First-principles data

formula & symmetry & functional & computed excess of the least direct gap over the band gap by DD-RSH-CAM [eV] \\
\hline
Cd$_2$SbBr$_2$ & P2$_1$/c, no. 14 & DD-RSH-CAM with spin-orbit coupling & 0.07 \\